otherwise H-covered Si(001)-2×1, band of the Ge-C stretch of CH3 bonded to Ge (mixed with the motion of the slab's own bonds; one mode per cell) at the reacting site after the step SiH3CH3(g) → SiH3* + CH3* (at the two atoms of one dimer (bare Ge and bare Ge)), 2.4 nm² cell by DFT-PBEsol (remark: not checked against measurements; the product may have lower forms) => IR band intensity per simulation cell (electric field along the surface normal) 2.1 km/mol
α-cristobalite SiO2(101) with 4.9 single silanols per nm², band of the bend of OH bonded to Si (mixed with the Si-O stretch of OH bonded to Si; motion of the slab's own bonds; the highest in wavenumber of 3 such; one mode per cell) at the reacting site after the step Hf-O-H* + ZrCl4 → Hf-O-ZrCl3* + HCl (earlier: HfCl4 binds at O-H and loses Cl as HCl, then H2O replaces the grafted group's Cl with OH, releasing HCl (three times)), 1.6 nm² cell by DFT-PBEsol (remark: not checked against measurements; the product may have lower forms) => IR band intensity per simulation cell (electric field along the surface normal) 0.1 km/mol